aqueous [Sn(C$_2$H$_3$O$_2$)(OH)(H$_2$O)] complex, distorted trigonal pyramidal, singlet, ligand bound by 1 carboxyl O; ligand, in any protonation state: acetate by B3LYP-D4/C-PCM with no outer waters → Sn–O(carboxyl) bond length 2.219 Å, Sn–O$_{OH}$ distance 2.066 Å, bond length R(Sn–OH₂) 2.328 Å